Computed values

| formula | case | method | remark | BE(Ge 3d5/2) relative to E$_{vac}$ of the surface prior to adsorption (single-line experimental calibration) [eV] | ΔBE(Ge 3d5/2) vs. the substrate peak [eV] | Ge 3d5/2 core-level shift excluding final-state screening, relative to the same line of the substrate [eV] | relaxation contribution to the Ge 3d5/2 chemical shift with respect to the substrate peak [eV] |
|---|---|---|---|---|---|---|---|
| bare Ge(100) p(2×2) surface with tilted dimers | surface Ge atom (bonded to 3 Ge, and to O of the adsorbate; 0.7 Å below the adsorbate-free surface's top heavy atom) beside intact adsorbed EtOH, at a coverage of 0.78/nm² | r²SCAN ΔSCF on r²SCAN+rVV10 geometries | a 3p hole stands in for the 3d one | 34.30 | 0.50 | 0.37 | 0.13 |